{"compound": "rhombohedral AlGaP2", "space_group": "R3m", "method": "AM05", "cell volume per atom [Å³ per atom]": 20.3}